Computed values

* sphalerite (ZnS): DFT-r2SCAN enthalpy of formation -1.0 eV atom⁻¹ [observed: formation enthalpy = -205.98 kJ/mol, or -1.0674 eV/atom (sphalerite, 298.15 K)]
* Na2RuVO6 [#1]: r2SCAN+U enthalpy of formation -1.9 eV atom⁻¹
* AgAlGeSe4 [#82]: HSEsol enthalpy of formation -0.6 eV atom⁻¹
* YAu2Al2 [#12], NM calculation: DFT-r2SCAN enthalpy of formation -0.6 eV atom⁻¹